Calculated properties

HSE06 run on antiperovskite Ni3ZnC finished: density of states within about 0.4 eV of the Fermi energy = 0.530 states/eV per atom
LDA run on TiGe2 in P21/m (remark: doubtful: the average over energy may be far from the value at the Fermi level itself, and can even change the other way) finished: density of states within about 0.4 eV of the Fermi energy = 0.405 states/eV per atom
AM05 run on CaAu2Ge2 in I4/mmm, Sb substituting for Ge, 1 in 10 finished: density of states within about 0.4 eV of the Fermi energy = 0.302 states/eV per atom
PBEsol run on Pd6AgBi in P4/mmm, neutral Ag interstitial, 32-atom cell finished: density of states within about 0.4 eV of the Fermi energy = 0.695 states/eV per atom